Computed values

Ge(110) with every top Ge atom bearing a single H, etch step Br2(g) → Br (on a further H) + Br (on the site's own Ge and its neighbour Ge), with the surface's Ge-Ge (the named bond) and Ge-Ge and Ge-H parted, which frees HBr (the first reaction of Br2 near the Ge-Ge back bond of (*Ge)(*GeH)GeBr2; once the site has reacted with 1 HBr), periodic surface cell, 1.36 nm² in area by transition-state theory on HSE06-D3(BJ)//r2SCAN+rVV10 (remark: r2SCAN+rVV10 missed its lab check on barriers; a lower path may exist; another bond may react more easily) => log10 of the rate of crossing the barrier in s⁻¹ (from the gas at 1 Torr, per free site, 25 °C) 1.6, log10 of the rate of crossing the barrier in s⁻¹ (from the gas at 1 Torr, per free site, 250 °C) 1.9, log10 of the rate of crossing the barrier in s⁻¹ (from the gas at 1 Torr, per free site, 600 °C) 2.2, log10 of the rate constant of crossing the barrier in s⁻¹ (from the adsorbed state, 25 °C) 4.4, log10 of the rate constant of crossing the barrier in s⁻¹ (from the adsorbed state, 250 °C) 7.9, log10 of the rate constant of crossing the barrier in s⁻¹ (from the adsorbed state, 600 °C) 9.8
rhombohedral LaAlO3 (space group R-3c), chromium substituting for aluminum, μ_tot(q = +1) = 2 μB, μ_tot(q = 0) = 3 μB by HSE06 => mass-weighted displacement ΔQ between the charge states (+1/0) 1.70 amu^½ Å, largest displacement of an atom between the charge states (+1/0) 0.09 Å
(101) surface of α-cristobalite SiO2 with a single-silanol density of 4.9 nm⁻², Y atom (in C12H14Y; bonded to 10 C, and to 2 O of the surface) of the adsorbed product of the step O-H* + Y(MeCp)3 → O-Y(MeCp)2* + MeCpH, θ = 0.61 nm⁻² by r2SCAN on r2SCAN+rVV10 geometries (remark: the product may have lower forms) => Bader charge of Y (ground state) 2.04 e, Bader charge of Y (with the core hole, counting its charge) 2.16 e, adsorbate's gain of Bader electrons with the core hole (which overstates the charge transfer) 0.17
Si3 Ti5 (space group P63/mcm), iron substituting for silicon, chemical potentials bounded by the elemental phases or spontaneous vacancy formation, competing compounds not considered by RPBE on r2SCAN geometries (remark: not checked against measurements) => solution energy (Ti-rich, Fe from bulk Fe) 0.19 eV, solution energy (Si-rich, Fe from bulk Fe) 2.19 eV
beta-Ga2O3, technetium substituting for gallium, charge +2, spin 1, on the Ga site with 6 O at a mean 2.00 Å, about C1 symmetry, nucleus: Ga with 4 O at 1.81 to 1.91 Å, 3.41 Å from the atom with the most spin by HSE06 (remark: the isotropic part lacks core polarization) => principal ⁶⁹Ga hyperfine value (smallest in size) 10.9 MHz, principal ⁶⁹Ga hyperfine value (middle in size) 11.0 MHz, principal ⁶⁹Ga hyperfine value (largest in size) 16.0 MHz
a-Si2N2O, reaction Si-O + CH3OH → Si-OCH3 + H-O of one molecule with one Si-O bond, single site chosen for a low-energy transition state: bond length 1.63 Å, Si under attack with 3 O and 1 N neighbors, departing O with 2 Si neighbors and a bond angle of 122° by r2SCAN on r2SCAN+rVV10 geometries (remark: the same calculation in r2SCAN+rVV10 missed its lab check on reaction energies; a learned potential made the glass; the attacked bond doesn't fully break) => reaction energy (from the free gas and the empty glass, negative if favourable) -0.05 eV
clean 4H-SiC (11-20), O atom (bonded to H and C) of intact adsorbed acetylacetone (enol), θ = 0.93 nm⁻² by r2SCAN on r2SCAN+rVV10 geometries (remark: at best metastable, as a reacted form is lower) => Bader charge of O (ground state) -1.19 e, Bader charge of O (with the core hole, counting its charge) -0.75 e, adsorbate's gain of Bader electrons with the core hole (which overstates the charge transfer) 0.40
gallium zinc oxide (amorphous, 1 Ga per 1 Zn), O atom (bonded to 3 Ga; 3.76 Å from the defect) at an O vacancy (charge +2; the missing O was bonded to 1 Ga and 2 Zn; nearest metals Ga at 2.3 Å, Zn at 2.4 Å, Zn at 2.9 Å, Ga at 2.9 Å and Ga at 3.1 Å) by HSE06 on r2SCAN geometries (remark: such values missed their lab check; a learned potential made the glass) => quadrupole coupling C_Q of ¹⁷O 6.58 MHz
β-Si3N4(0001) with NH2 and NH coverages of 6.0 and 6.0 nm⁻², etch step (*N)2(*NH)SiF + HF(g) → (*N)2SiF2···*NH2 (HF adding across the Si-N back bond (to *NH); biaxially strained by -4%), simulation box with 1.38 nm² in-plane area by transition-state theory on HSE06-D3(BJ)//r2SCAN+rVV10 with a CCSD(T) cluster correction (remark: r2SCAN+rVV10 missed its lab check on barriers; a lower path may exist) => log10 of the rate constant of crossing the barrier in s⁻¹ (from the adsorbed state, 25 °C) -21.6, log10 of the rate constant of crossing the barrier in s⁻¹ (from the adsorbed state, 250 °C) -7.0, log10 of the rate constant of crossing the barrier in s⁻¹ (from the adsorbed state, 600 °C) 0.8
H-covered Si(110) with one adatom bound to each topmost Si, etch step (*Si)(*SiH)2Si• + ClF3(g) → (*Si)(*SiH)2SiF + ClF2(g) (the dangling bond taking F from ClF3), simulation box with 1.25 nm² in-plane area by HSE06-D3(BJ)//r2SCAN+rVV10 (remark: not checked against measurements; a structure isn't fully relaxed; other bonds change too) => reaction energy (from the separated reactants to the separated products) -3.63 eV, desorption energy of the gaseous product 2.67 eV
wurtzite CdSe (P63mc) with Cl on 2.78% of the Se sites (4.9×10²⁰ cm⁻³), periodic array of neutral dopants, at the undoped r2SCAN+rVV10 lattice, no spin-orbit coupling by r2SCAN (remark: not checked against measurements) => Fermi level above the conduction band edge (undoped host with as many electrons in jellium) 1.100 eV
HCHO(ad) → HCO(ad) + H(ad) on Cp/Ru(0001) (Cp precoverage 1.9 × 10¹⁴ cm⁻²), slab area 1.59 × 10⁻¹⁴ cm² per cell by r2SCAN+rVV10//rev-vdW-DF2 (remark: the same calculation in rev-vdW-DF2 missed its lab check on clean surfaces' barriers; any barrier to entering the layer is left out; a reactant or product has no intact minimum) => energy of the transition state relative to the gas-phase reactant -1.49 eV
0.5 ML O(3-fold hollow)/Mo(110)-(2×1), surface Mo atom (bonded to O and 10 Mo, and to O of the adsorbate; 1.0 Å below the adsorbate-free surface's top heavy atom) beside intact adsorbed tricarbonyl(1,3-cyclohexadiene)ruthenium, θ = 0.89 nm⁻² by r2SCAN on r2SCAN+rVV10 geometries (remark: a bond of the surface opens) => Bader charge of Mo (ground state) 0.68 e, Bader charge of Mo (with the core hole, counting its charge) 0.24 e
a-InGaZnO (In:Ga:Zn = 1:3:2), O atom (bonded to 1 In and 3 Zn; 3.14 Å from the defect) at an O vacancy (charge 0; the missing O was bonded to 1 In, 2 Ga and 1 Zn; nearest metals In at 1.6 Å, Ga at 2.0 Å, Zn at 2.1 Å, Ga at 2.2 Å and Zn at 3.6 Å) by r2SCAN (remark: not checked against measurements; a learned potential made the glass; with the core hole its sign may differ) => initial-state O 1s binding-energy shift (relative to its element's mean in the defect-free film) -0.43 eV, initial-state O 1s binding-energy shift (relative to the same atom without the defect) -0.30 eV
ZB GaAs, fluorine substituting for arsenic, μ_tot(q = +1) = 1 μB, μ_tot(q = 0) = 0 μB by HISS (remark: one charge is never the lowest (negative U); it has rearranged away from the named sites; one vibration describes it poorly; such values missed their lab check) => effective phonon energy (charge +1, along the +1/0 configuration coordinate) 11 meV, Huang Rhys factor (charge 0, from the geometry of charge +1) 57, effective phonon energy (charge 0, along the +1/0 configuration coordinate) 15 meV, emission width at 0 K (electron capture at charge +1) 0.12 eV
aqueous reaction H3PO4 + In(OH)2(NHInCl2(H2O))(H2O) → P(O)(OH)2(OInCl2(H2O)) + In(OH)2(NH2)(H2O), 1 M undissociated species in pure water, implicit solvent only by PBE0-D3(BJ)/SMD//B3LYP-D4 (remark: checked against only a few measurements) => Gibbs energy of reaction at 25 °C -25.3 kJ/mol